DFT results

Within r2SCAN, monoclinic Yb2ScTaO6 (P21/c) is found to have an absolute value of eQV_zz/h at the tantalum nucleus of 569 MHz and a highest Ta NQR frequency of 120 MHz.
Within r2SCAN, orthorhombic La3Rh4Sn4 (Immm) is found to have a ⟨V_Bader⟩(La) of 21.8 Å^3, a ⟨V_Bader⟩(Rh) of 23.5 Å^3 and a ⟨V_Bader⟩(Sn) of 21.7 Å^3.
Within r²SCAN+U, tavorite-type LiMn(PO4)F is found to have a m*_h (18° off [111]) of 3.6 mₑ and a hole mass m_h at 3° off the b-axis of 14 mₑ.
La2Co3RuSi4 (P-4m2) was studied in r2SCAN, where its plasma frequency equals 3.47 eV, its rms band velocity at the Fermi level equals 3.62 ×10⁵ m/s, its resistivity–mean free path product (ρλ) equals 16.3 ×10⁻¹⁶ Ω m², its lowest free-carrier plasma energy equals 3.12 eV, its maximum plasma frequency equals 4.07 eV and its resistivity–mean free path product along the best axis equals 13.4 ×10⁻¹⁶ Ω m².
Within r2SCAN, trigonal HfTiN (P3m1) is found to have a ⟨q_Bader⟩(Hf) of 0.89 e, a ⟨q_Bader⟩(Ti) of 1.15 e and a ⟨q_Bader⟩(N) of -1.93 e.
orthorhombic BaNiGa2 (Cmcm) was studied in r2SCAN, where its shear elastic modulus equals 28.5 GPa, its tensile modulus equals 73.7 GPa, its Poisson's ratio ν equals 0.29, its mass density equals 6.35 g/cm^3, its bulk modulus −V(∂P/∂V) equals 57.5 GPa and its A_U equals 0.72.
tetragonal ZrZn2Ga (P4/mmm) was studied in r2SCAN, where its cell volume per atom equals 16 Å3/atom.
monoclinic CsH2 (C2/m) was studied in r2SCAN, where its conduction-band effective mass equals 1.00 mₑ.
Ag2CdTiS4 (I-42m) was studied in r2SCAN, where its energy above the hull (EAH) equals 27 meV/atom, its crystal binding energy relative to isolated atoms equals 3.70 eV per atom and its mass density equals 4.49 g/cm^3.
Within r2SCAN, Al2CS (P-4m2) is found to have a splitting of the top two valence bands of 0.18 eV.
orthorhombic VAlGe (Fdd2) was studied in r2SCAN, where its worst-axis ρ_0λ equals 34.2 ×10⁻¹⁶ Ω m².
orthorhombic La4NiTe3 (Cmmm) was studied in r²SCAN+rVV10, where its ⟨ε_2^inter⟩ (800–2500 nm) equals 15.